Computed values

Task: estimate the r2SCAN+rVV10 result for a Li interstitial in CdZn₄Te₄S (Imm2) (remark: may include the filling of a band).
Answer: binding energy of a single interstitial Li atom -0.47 eV and insertion voltage V_ins (one Li atom added) -0.47 V

Q: What does r²SCAN give for the (110) face of Co₁₅B₁₆As (Cm)?
A: The E_surf is 1.84 J m-2.

Task: estimate the r²SCAN result for the (021) face of Sc₂ZrO (Cmmm).
Answer: work function Φ 3.17 eV

When BaCu2SnSe4 (Ama2) is measured, the band gap is 1.8 eV.
Task: estimate the HSE06 result for barium copper tin selenide (BaCu₂SnSe₄) (Ama2).
Answer: computed E_gap 1.56 eV

Task: estimate the PBEsol result for Zr₂IrAl₃ (P6₃/mmc).
Answer: bulk modulus 153 GPa

Q: What does Boltzmann equation in r2SCAN+rVV10 give for RhAs2 (P21/c) (temperature: 300)?
A: The r2SCAN BTE lattice thermal conductivity at 300 K, averaged over x, y and z is 30.35 W/(m·K), the minimum principal component of κph(300 K) from the BTE at the r²SCAN level is 26.53 W/(m·K), the ratio of maximum to minimum directional lattice thermal conductivity at 300 K from the Boltzmann transport equation with the r2SCAN functional is 1.23, the average phonon broadening relative to mode frequency at 300 K from the BTE with the r2SCAN functional is 0.21 % and the r2SCAN BTE coherent share of κ_lat at 300 K is 0.34 %.

Q: What does HSE06 give for CaGe₃O₄ (P6̄2c)?
A: The computed minimum direct band gap is 3.07 eV and the computed band gap including spin-orbit coupling is 3.07 eV.

Q: What does r²SCAN give for TcBe₁₆Sn₁₅As₃₂ (P4̄)?
A: The modulus of rigidity (G) is 46 GPa and the Young's modulus is 112 GPa.